Simulation summary

Crystal  Case  Method  Remark  Length of the shortest N-H···N H-bond, measured from the surface H atom to the acceptor [Å]  Maximum adsorption-induced Si–N bond length change [Å]
SiH3(NMe2) adsorbed on α-cristobalite SiO2(101) with 4.9 NH2 per nm²  0.61 intact molecules per nm²  r2SCAN+rVV10  the surface is metastable, as it has a lower form  2.12  0.022